| Crystal | Space group | Method | Result |
|---|---|---|---|
| Ti2MoAs5 (titanium molybdenum arsenide) | C2/m | r²SCAN+rVV10 | E_f -0.56 eV atom⁻¹ |
| NaZnP (sodium zinc phosphide) | P63/mmc | r²SCAN | ρ_calc 3.32 g/cm3; formation energy ΔE_cp relative to the most competing phases -104 meV atom⁻¹; atomization energy per atom 2.53 eV atom⁻¹ |